Crystal  Symmetry  System  Functional  Remark  Result
gas-phase reactant complex of AlH(CH3)2 + (CH3)2NNH2 -> AlH(CH3N(CH3)NH)(CH3) + CH4 (protolysis)  -  singlet  ωB97M-V//ωB97X-D3(BJ)  not checked against measurements  ΔH(298 K) relative to separated reactants -120.0 kJ mol⁻¹
bilayer of PtSSe (Se-Pt-S from the bottom) on GaS in AbbA AbC stacking  -  sites lettered from the bottom, anions in capitals, strained to a common lattice  optB86b-vdW  not checked against measurements; sensitive to the choice of valence shells  total energy with respect to AbbA BcA stacking 67.79 meV per unit cell; interlayer separation measured between the facing planes of atoms 3.775 Å
PtAl2  Fm-3m  fluorite-type structure, in hydrostatic tension  RPBE  -  stress under hydrostatic tension at 0.8% mean linear strain 2.80 GPa; stress under hydrostatic tension at 2% mean linear strain 6.42 GPa; stress under hydrostatic tension at 4% mean linear strain 11.1 GPa; stress under hydrostatic tension at 6% mean linear strain 14.4 GPa; stress under hydrostatic tension at 8% mean linear strain 16.6 GPa; stress under hydrostatic tension at 10% mean linear strain 18.0 GPa
anatase TiO2  I4_1/amd  point defect N_O, net spin 1 μB at charge +2 and 0 μB at charge +1, in a metastable form at charge +2  HSE06  one charge is never the lowest (negative U); the host also self-traps holes; from an extrapolated curve; such barriers missed their lab check, and real ones can be far lower  classical activation energy for hole capture at charge +1, from the CC diagram 0.27 eV
gaseous NbEt3  -  name: triethylniobium  ωB97M-V//ωB97X-D3(BJ)  not checked against measurements  adiabatic ionisation potential (AIP) 5.48 eV
wet-etch step in which aqueous H2O2 breaks the Sc-O bond of the Sc2O3 cluster model ScCl2(H2O)-OSc(OH)2(H2O) while keeping its own O-O bond  -  3 further explicit waters, etchant at 1 mol/L, a path on which the metal first binds the new group  LC-ωPBE-D3(BJ)/SMD//B3LYP-D4  this method missed its lab check; in ωB97M-V/SMD it lies below a neighboring minimum, so is no barrier from that side; includes the metal's uptake of water; the metal may hold too few waters; forms with a further bridge, which can be much lower, were left out  ΔG‡(TS1) vs. separated reactants (Sc–O formation, 25 °C) -71.4 kJ mol⁻¹; TS2 free energy referenced to the free reactants (H-transfer step, T = 25 °C) -97.7 kJ mol⁻¹
Sn single adatom on wurtzite-structure ZnO (10-10), no adsorbates  -  unreacted with the surface  PBEsol  the same calculation in r2SCAN+rVV10 missed its lab check; rests on an intact structure that is metastable against reacting with the surface; the program warned about an electronic state  E_bind vs. free atom (> 0 if bound) 2.54 eV
m-HfO2  -  Cu_i–La_Hf, net spin 1 μB at charge -1 and 0 μB at charge -2  HISS  one charge is never the lowest (negative U); this method missed its lab check  (-/2-) charge transition level above the VBM 5.57 eV; (-/2-) charge transition level below the CBM 1.01 eV
cubic Y2O3  -  Hf_Y–Ca_Y, charge +1, spin 1/2, on the Y site with 6 O at a mean 2.28 Å and the Y site with 6 O at a mean 2.28 Å, about C1 symmetry, nucleus: O with 3 Y at 2.30 to 2.53 Å and 1 Ca at 2.51 Å, with the most spin  HSE06  -  p-orbital spin population in the atom's PAW sphere 0.632 electrons
amorphous multicomponent oxide with In, Ga and Zn cations in a mole ratio of 1:1:4  -  In atom (bonded to 6 O; 3.77 Å from the defect) at an O vacancy holding one H (charge -1; as H on metal; the missing O was bonded to 1 In and 3 Zn; nearest metals Zn at 1.7 Å, Zn at 1.9 Å, Zn at 2.0 Å, In at 2.4 Å and Zn at 3.6 Å)  LAK on r2SCAN geometries  such values missed their lab check, which had only other elements; a learned potential made the glass; it may ionize in a larger cell; metals trap two of the electrons, and in HSE06 such forms are almost never as stable as charge +1; includes a lasting rearrangement of the glass  indium-115 quadrupolar coupling C_Q 245 MHz
(CH3)3CNH2 adsorbed on Mo(110) precovered with 1.1 PhMe per nm²  -  1.75 nm² cell  r2SCAN+rVV10//rev-vdW-DF2  the same calculation in rev-vdW-DF2 missed its lab check on clean surfaces; the clean surface's cell may differ in width  ΔΔE_ads vs. clean surface (positive = weaker binding) 0.19 eV
CH3/Ir(100) adsorption system  -  -  detailed balance with unit sticking on optB88-vdW//rev-vdW-DF2  the same calculation in rev-vdW-DF2 missed its lab check on binding energies  log10 of the desorption rate constant in s⁻¹ at 200 °C -6.6; log10 of the desorption rate constant in s⁻¹ at 300 °C -2.5; log10 of the desorption rate constant in s⁻¹ at 400 °C 0.3
Cu  Fm-3m  atomic I adsorbate on the (111)-oriented surface, unreconstructed, with the A step (close-packed, with a square microfacet), on the vicinal (557) surface with terraces 12.4 Å wide, one I per 7.6 Å of step, with I at the step, in an hcp hollow, bonded to 2 Cu of the step's edge and 1 Cu of the terrace  PBEsol  converged only to about 0.04 eV  work function change relative to the clean surface -0.03 eV
Ru(0001) with no preadsorbed species  -  band of the symmetric C-H stretch of CH3 bonded to three Ru (3 modes per cell) at the reacting site after the step AlMe2* → AlMe* + Me* (earlier: AlMe3 monomer dissociates at its bond to Me), 1.0 nm² cell  PBEsol  one Me had left the Al atom beforehand, which the equation doesn't show; the product may have lower forms  average length of the bonds undergoing the stretching vibration 1.134 Å
Ge  -  point defect Ag_Ge, in its lowest form at each charge  HSE06  the spin is unsure  formation energy change ΔE_form at the VBM for defect charge -1 and a -1.5% hydrostatic change in cell volume 37 meV; formation energy change ΔE_form at the VBM for defect charge -1 and a +1.5% hydrostatic change in cell volume -39 meV; strain-induced change in formation energy of the defect in charge state -1 with the Fermi level at the valence band maximum, most favourable orientation, (001) biaxial strain of -2% -202 meV; strain-induced change in formation energy of the defect in charge state -1 with the Fermi level at the valence band maximum, most favourable orientation, (001) biaxial strain of +2% -498 meV; E_form(ε = -1%) − E_form(ε = 0), uniaxial σ ∥ [110], q = -1, EF = EV, lowest-energy orientation -107 meV; E_form(ε = +1%) − E_form(ε = 0), uniaxial σ ∥ [110], q = -1, EF = EV, lowest-energy orientation -123 meV
amorphous In-Ga-Zn oxide (In:Ga:Zn = 2:3:1)  -  O atom (bonded to 1 In and 2 Ga at 1.80 to 2.10 Å), defect-free, quenched sample 6  r2SCAN with semicore states  such values missed their lab check; a learned potential made the glass  ¹⁷O quadrupole coupling C_Q (eQV_zz/h) 4.70 MHz
amorphous In-Ga oxide (In:Ga = 1:1)  -  O atom (bonded to 1 In and 2 Ga; 3.59 Å from the defect) at an O vacancy (charge +2; the missing O was bonded to 1 In and 2 Ga; nearest metals Ga at 2.2 Å, Ga at 2.3 Å, In at 2.5 Å, Ga at 2.8 Å and Ga at 3.6 Å)  r2SCAN  not checked against measurements; a learned potential made the glass; without the cell's charged background, about 0.2 eV higher per unit of positive charge; with the core hole its sign may differ  initial-state contribution to the O 1s binding energy shift from the average over O atoms in the defect-free film 0.39 eV; initial-state chemical shift of the O 1s XPS binding energy from the same atom's defect-free value 0.09 eV
NiSi2  -  (597) surface, fluorite structure, unreconstructed, terrace ending in a whole Si-Ni-Si layer, vicinal to (111), third lowest-energy edge termination in PBEsol at midway chemical potentials, whose least coordinated atom is Ni with 4 neighbours, with 1 fewer Si atom per period than the crystal and its terraces would have  PBEsol  not checked against measurements  E_surf (chemical potentials midway between the pure elements' limits) 1.4 J/m2
amorphous multicomponent oxide with In, Ga and Zn cations in a mole ratio of 3:1:2  -  Zn atom (bonded to 4 O and 1 H; to 4 O without the defect; 1.70 Å from the defect) at an O vacancy holding two H (charge 0; as two H on metals; the missing O was bonded to 2 In, 1 Ga and 1 Zn; nearest metals In at 2.0 Å, In at 2.2 Å, Ga at 2.3 Å, Zn at 2.8 Å and Ga at 3.3 Å)  LAK on r2SCAN geometries  such values missed their lab check; a learned potential made the glass; includes a lasting rearrangement of the glass  zinc-67 quadrupolar coupling C_Q -13.4 MHz
B at the Ir(111)/TaN(0001) coincidence interface with N-terminated WC-type TaN  -  most stable interstitial site, one solute atom per 1.02 nm², matched at 16:13 surface cells, rotated by 13.9°, TaN strained by 2.7% and 2.7%  r2SCAN  not checked against measurements; an idealized interface, with no sites tried inside the TaN  E_seg relative to an interstitial site in bulk Ir (negative if bound) -1.35 eV
Mg/Hf co-substituted wurtzite GaN with cation-site fractions of 8.33% Mg and 8.33% Hf  -  (0001) film at -2% biaxial strain, one quasi-random Ga40Mg4Hf4N48 cell, lowest unconstrained path found for polarization reversal in 48 formula units  HSE06 on r2SCAN+rVV10 geometries  -  calculated E_gap (at the transition state) 3.1 eV
gaseous InH3(SMe2)  -  name: (dimethyl sulfide)trihydridoindium  binary-encounter-Bethe (BEB) theory on G0W0 levels//ωB97X-D3(BJ)  not checked against measurements  rate coefficient for ionization by electron impact (Maxwell–Boltzmann distribution, k_BT_e = 2 eV) 5.4e-16 m³/s; rate coefficient for ionization by electron impact (Maxwell–Boltzmann distribution, k_BT_e = 3 eV) 4e-15 m³/s; rate coefficient for ionization by electron impact (Maxwell–Boltzmann distribution, k_BT_e = 5 eV) 2.4e-14 m³/s; rate coefficient for ionization by electron impact (Maxwell–Boltzmann distribution, k_BT_e = 10 eV) 1.2e-13 m³/s
rutile SnO2  P42/mnm  Rh on Sn's site, charge +1, spin 1, about D2h symmetry, nucleus: Rh with 6 O at 1.94 to 1.96 Å, part of the defect and with the most spin  r2SCAN on HSE06 geometries  -  integrated spin magnetization in the atom's Voronoi volume 1.070 electrons
reaction Rh(cod)(Cp)* → Rh(Cp)* + cod* on Rh(211) precovered with 7.9 O per nm²  -  1.78 nm² cell, cod: 1,5-cyclooctadiene  rev-vdW-DF2  this method missed its lab check on clean surfaces' barriers; DFT didn't follow the whole path; the clean surface's value is doubtful; it binds differently on the clean surface  TS energy shift, covered minus clean surface, gas-referenced 2.69 eV
gas-phase dissociative ionization e⁻ + Zr(GeH3)(NMe2)3 → Zr(NMe2)3 + GeH3⁺ + 2 e⁻  -  -  B2GP-PLYP-D3(BJ)//ωB97X-D3(BJ)  not checked against measurements  thermochemical threshold at 0 K 10.98 eV
NiAl  Pm-3m  atomic H adsorbate on the (110)-oriented surface, unreconstructed, with the step along [1-11], on the vicinal (5 4 -1) surface with terraces 10.5 Å wide, one H per 9.9 Å of step, with H at the step, bonded to 1 Ni of the step's edge and 1 Ni of the terrace  PBEsol  converged only to about 0.04 eV  work function change relative to the clean surface -0.05 eV
V-doped ZnO (P63mc, 1.39% of Zn sites substituted, 5.9×10²⁰ cm⁻³)  -  periodic array of neutral dopants, at the undoped r2SCAN lattice, no spin-orbit coupling  r2SCAN  not checked against measurements  average position of the lowest majority-spin V d state in the conduction band above E_VBM 1.32 eV; minimum energy of the lowest spin-majority V d level in the CB, measured from the valence band maximum 1.32 eV; E_top − E_VBM of the lowest majority-spin V d resonance in the conduction band 1.32 eV; occupancy of the lowest majority-spin V d level in the conduction band 100 %; PDOS weight on V of the lowest majority-spin V-d conduction-band level 81 %
amorphous In-Ga mixed oxide with a molar In-to-Ga ratio of 2:1  -  In atom (bonded to 5 O at 2.05 to 2.41 Å), defect-free, quenched sample 3  r2SCAN with semicore states  such values missed their lab check, which had only other elements; a learned potential made the glass  indium-115 quadrupolar coupling C_Q -371 MHz
amorphous phase of InGaZnO4 (3 K/ps quench)  -  O atom (neighbours Zn at 1.94 Å (which has 4 O), Zn at 2.03 Å (4 O), Zn at 2.11 Å (4 O), In at 2.13 Å (6 O); 3.46 Å from the defect) at an O vacancy (charge +2; the missing O was bonded to 2 In and 2 Zn; nearest metals Zn at 2.1 Å, In at 2.2 Å, In at 2.3 Å, Zn at 2.5 Å and Ga at 2.7 Å)  HSE06 on r2SCAN geometries  such values missed their lab check; a learned potential made the glass; includes a lasting rearrangement of the glass  ¹⁷O quadrupole coupling C_Q (eQV_zz/h) -3.33 MHz; asymmetry ηQ of the quadrupole coupling tensor 0.42
formation of Al* and Cl* from AlCl* on a Ni2Al3(10-11) slab with Al termination  -  -  harmonic transition-state theory on rev-vdW-DF2  this method missed its lab check on barriers; the saddle has no imaginary mode on a rigid slab  base-10 logarithm of the forward reaction rate constant in s⁻¹ at 200 °C 8.2; base-10 logarithm of the forward reaction rate constant in s⁻¹ at 300 °C 8.9; base-10 logarithm of the forward reaction rate constant in s⁻¹ at 400 °C 9.4; log10 of the reverse rate constant in s⁻¹ at 300 °C, per site at unit coverages 6.4; log₁₀ of the surface reaction probability per collision from the gas phase at 300 °C 0.0
rhombohedral LaAlO3  R-3c  point defect Cu_Al, net spin 0 μB at charge +2 and 1 μB at charge +1  HSE06  the spin is unsure  (2+/+) charge transition level above the VBM 0.15 eV; (2+/+) charge transition level below the CBM 5.32 eV
amorphous-phase La2O3  -  reaction La-O + NH3 → La-NH2 + H-O of one molecule with one La-O bond, at one 2.55 Å bond picked for a low transition state, with the attacked La bonded to 6 O, and the leaving O to 4 La at angles of 89°, 94° and 122° to the bond  rev-vdW-DF2 on r2SCAN+rVV10 geometries  not checked against measurements; a learned potential made the glass; other bonds change too; the search is unsure in glasses with a metal  energy of the molecular precursor state relative to the gas-phase molecule plus the empty glass -0.02 eV